Simulation summary

tetragonal NiSi3P4 [I-42m, tetragonal] was studied in DFT-LDA, where its a equals 5.134 Å and its lattice constant c equals 10.30 Å. In experiments on it, a = 5.16, c = 10.35 Å.